Q: What does ωB97M-V/SMD//B3LYP-D4 give for the TS3 structure on the Ge–O cleavage pathway of Ge(OH)3-OGe(OH)3 (a molecular model of GeO2) reacting with HCl in water (3 further explicit waters, etchant at 1 mol/L, its parts already together, associative path; at this point: Ge-O breaks)?
A: The Ge-O Wiberg bond order (bond to the leaving group) is 0.20, the intrinsic atomic orbital charge on the central Ge is 1.60 e and the intrinsic atomic orbital charge on the leaving O is -0.82 e.

Q: What does ωB97M-V/SMD//B3LYP-D4 give for GeCl(OH)2–OGeH3 in aqueous solution (before any attack on the bond shown by the dash)?
A: The Ge-O Wiberg bond order (bond to the leaving group) is 0.82, the intrinsic atomic orbital charge on the central Ge is 1.62 e, the intrinsic atomic orbital charge on the leaving O is -0.94 e, the HOMO energy is -10.974 eV and the LUMO energy (may be a diffuse state) is 0.401 eV.